Calculations on orthorhombic HgMgSe2 [Pmn21] with DFT-r2SCAN yield a formation enthalpy of -0.84 eV/atom.